{"formula": "V_O–Cl complex near the interface of Al2O3 with As-terminated In0.5Ga0.5As(001)", "case": "a-Al2O3, 1.0 Å from interface 1 = upper As-terminated In0.5Ga0.5As(001) surface in contact with Al2O3", "xc": "DFT-r2SCAN", "remark": "one site in one model; shallow levels aren't counted", "defect charge q stable over the whole In0.5Ga0.5As bandgap [e]": 1}